Task: estimate the transition-state theory on r2SCAN+rVV10 result for bis(ethylcyclopentadienyl)ruthenium adsorbed on a full inhibitor layer of (dimethylamino)trimethylsilane (bound by SiMe3(NMe2) → SiC5H14N* + ½ H2; 2.0 per nm²) on bare tetragonal W2N(001), β-Mo2N-type (1.46 nm² of surface per supercell) (remark: not checked against measurements; its electronic state is in doubt; the slab has a lower form; with estimated vibrations).
Answer: molecular desorption activation energy from the local Arrhenius slope at 250 °C 0.95 eV, log10 of the pre-exponential factor for molecular desorption in s⁻¹ at 250 °C 18.2, log10 of the molecular desorption rate constant in s⁻¹ at 150 °C 6.9, log10 of the molecular desorption rate constant in s⁻¹ at 250 °C 9.1 and log10 of the molecular desorption rate constant in s⁻¹ at 350 °C 10.6

Q: What does transition-state theory on rev-vdW-DF2//r2SCAN+rVV10 give for dicarbonyl(cyclopentadienyl)cobalt adsorbed on a full inhibitor layer of (dimethylamino)trimethylsilane (bound by SiMe3(NMe2) → SiC5H14N* + ½ H2; 2.0 per nm²) on bare Co(0001) (1.47 nm² cell) (remark: not checked against measurements; with estimated vibrations)?
A: The molecular desorption activation energy from the local Arrhenius slope at 250 °C is 1.59 eV, the log10 of the molecular desorption rate constant in s⁻¹ at 150 °C is -0.3, the log10 of the molecular desorption rate constant in s⁻¹ at 250 °C is 3.3 and the log10 of the molecular desorption rate constant in s⁻¹ at 350 °C is 5.8.

Q: What does transition-state theory on HSE06-D3(BJ)//r2SCAN+rVV10 give for tricarbonyl(trimethylenemethane)ruthenium adsorbed on a full inhibitor layer of aniline (bound by aniline → aniline*; 0.9 per nm²) on amorphous Al2O3 with 7.2 F per nm² (1.11 nm² cell) (remark: not checked against measurements; one patch of a glass that a learned potential made; the slab has a lower form; with estimated vibrations)?
A: The molecular desorption activation energy from the local Arrhenius slope at 250 °C is 0.62 eV, the log10 of the molecular desorption rate constant in s⁻¹ at 150 °C is 10.2, the log10 of the molecular desorption rate constant in s⁻¹ at 250 °C is 11.6 and the log10 of the molecular desorption rate constant in s⁻¹ at 350 °C is 12.5.

Q: What does transition-state theory on ωB97M-V//r2SCAN+rVV10 give for HfCl4 adsorbed on a full inhibitor layer of phenol (bound by phenol → C6H5O* + H*; 1.7 per nm²) on a-Si3N4 with an areal density of 4.3 per nm² for NH2 and 4.3 per nm² for NH (1.16 nm² of surface per supercell) (remark: not checked against measurements; one patch of a glass that a learned potential made; the slab has a lower form; with estimated vibrations)?
A: The molecular desorption activation energy from the local Arrhenius slope at 250 °C is 2.10 eV, the log10 of the molecular desorption rate constant in s⁻¹ at 150 °C is -6.2, the log10 of the molecular desorption rate constant in s⁻¹ at 250 °C is -1.4 and the log10 of the molecular desorption rate constant in s⁻¹ at 350 °C is 1.8.

Task: estimate the transition-state theory on HSE06-D3(BJ)//r2SCAN+rVV10 result for bis(1-dimethylamino-2-propoxo)nickel adsorbed on a full inhibitor layer of (dimethylamino)trimethylsilane (bound by SiMe3(NMe2) + H* → SiC3H9* + C2H7N; 0.7 per nm²) on methylated amorphous SiO2 as a model for SiOCH, with 2.8 Si–CH3 nm⁻² and 1.4 OH nm⁻² (1.45 nm² of surface per supercell) (remark: not checked against measurements; one patch of a glass that a learned potential made; the slab may have a lower form; with estimated vibrations).
Answer: molecular desorption activation energy from the local Arrhenius slope at 250 °C 0.86 eV, log10 of the molecular desorption rate constant in s⁻¹ at 150 °C 8.7, log10 of the molecular desorption rate constant in s⁻¹ at 250 °C 10.7 and log10 of the molecular desorption rate constant in s⁻¹ at 350 °C 12.0

Task: estimate the transition-state theory on optB88-vdW//r2SCAN+rVV10 result for trihydrido(trimethylamine)aluminium adsorbed on a full inhibitor layer of butanethiol (bound by BuSH → C4H9S* + ½ H2; 5.7 per nm²), less one molecule per cell, on clean Ru(0001) (1.57 nm² of surface per supercell) (remark: not checked against measurements; with estimated vibrations).
Answer: molecular desorption activation energy from the local Arrhenius slope at 250 °C 0.52 eV, log10 of the molecular desorption rate constant in s⁻¹ at 150 °C 10.1, log10 of the molecular desorption rate constant in s⁻¹ at 250 °C 11.3 and log10 of the molecular desorption rate constant in s⁻¹ at 350 °C 12.1

Q: What does transition-state theory on rev-vdW-DF2//r2SCAN+rVV10 give for H2O adsorbed on a full inhibitor layer of trimethoxy(propyl)silane (bound by Si(nPr)(OMe)3 + H* → SiC5H13O2* + CH4O; 1.8 per nm²) on H/O/TiN(111) with a full O layer on the next-layer N sites and an H:O ratio of 1:3, H sitting on O (1.62 nm² of surface per supercell) (remark: r2SCAN+rVV10 missed its lab check on layers' densities and losses)?
A: The molecular desorption activation energy from the local Arrhenius slope at 250 °C is 0.53 eV, the log10 of the molecular desorption rate constant in s⁻¹ at 150 °C is 9.0, the log10 of the molecular desorption rate constant in s⁻¹ at 250 °C is 10.3, the log10 of the molecular desorption rate constant in s⁻¹ at 350 °C is 11.1 and the log10 of the molecular desorption rate constant in s⁻¹ at 450 °C is 11.6.

Task: estimate the transition-state theory on optB88-vdW//r2SCAN+rVV10 result for tricarbonyl(trimethylenemethane)ruthenium adsorbed on a full inhibitor layer of butanethiol (bound by BuSH + OH* → C4H9S* + H2O; 4.1 per nm²), less one molecule per cell, on amorphous MoO3 with 4.1 OH/nm² (model of the native oxide on Mo) (1.46 nm² of surface per supercell) (remark: not checked against measurements; one patch of a glass that a learned potential made; with estimated vibrations).
Answer: molecular desorption activation energy from the local Arrhenius slope at 250 °C 0.95 eV, log10 of the molecular desorption rate constant in s⁻¹ at 150 °C 6.3, log10 of the molecular desorption rate constant in s⁻¹ at 250 °C 8.4 and log10 of the molecular desorption rate constant in s⁻¹ at 350 °C 9.9

Task: estimate the transition-state theory on optB88-vdW//r2SCAN+rVV10 result for dichlorobis(cyclopentadienyl)hafnium adsorbed on a full inhibitor layer of aniline (bound by aniline → C6H6N* + ½ H2; 2.7 per nm²), less one molecule per cell, on bare W(110) (1.48 nm² cell) (remark: not checked against measurements; with estimated vibrations).
Answer: molecular desorption activation energy from the local Arrhenius slope at 250 °C 1.18 eV, log10 of the molecular desorption rate constant in s⁻¹ at 150 °C 4.6, log10 of the molecular desorption rate constant in s⁻¹ at 250 °C 7.4 and log10 of the molecular desorption rate constant in s⁻¹ at 350 °C 9.2

Task: estimate the transition-state theory on r2SCAN+rVV10 result for MoOCl4 adsorbed on amorphous HfO2 with a surface F density of 6.7 nm⁻² (1.19 nm² of surface per supercell) (remark: not checked against measurements; one patch of a glass that a learned potential made; the slab has a lower form).
Answer: molecular desorption activation energy from the local Arrhenius slope at 250 °C 1.56 eV, log10 of the pre-exponential factor for molecular desorption in s⁻¹ at 250 °C 17.7, log10 of the molecular desorption rate constant in s⁻¹ at 150 °C -0.9, log10 of the molecular desorption rate constant in s⁻¹ at 250 °C 2.7, log10 of the molecular desorption rate constant in s⁻¹ at 350 °C 5.1 and log10 of the molecular desorption rate constant in s⁻¹ at 450 °C 6.8

Q: What does transition-state theory on rev-vdW-DF2//r2SCAN+rVV10 give for bis(ethylcyclopentadienyl)ruthenium adsorbed on a full inhibitor layer of thiophene (bound by thiophene → C4H3S* + ½ H2; 4.7 per nm²) on bare Cu(111) (1.48 nm² cell) (remark: not checked against measurements; with estimated vibrations)?
A: The molecular desorption activation energy from the local Arrhenius slope at 250 °C is 0.55 eV, the log10 of the molecular desorption rate constant in s⁻¹ at 150 °C is 11.7 and the log10 of the molecular desorption rate constant in s⁻¹ at 250 °C is 13.0.

Q: What does transition-state theory on optB88-vdW//r2SCAN+rVV10 give for bis(ethylcyclopentadienyl)ruthenium adsorbed on a full inhibitor layer of aniline (bound by aniline → aniline*; 1.3 per nm²), less one molecule per cell, on clean Ir(111) (1.59 nm² of surface per supercell) (remark: not checked against measurements; with estimated vibrations)?
A: The molecular desorption activation energy from the local Arrhenius slope at 250 °C is 1.20 eV, the log10 of the molecular desorption rate constant in s⁻¹ at 150 °C is 3.9, the log10 of the molecular desorption rate constant in s⁻¹ at 250 °C is 6.7 and the log10 of the molecular desorption rate constant in s⁻¹ at 350 °C is 8.5.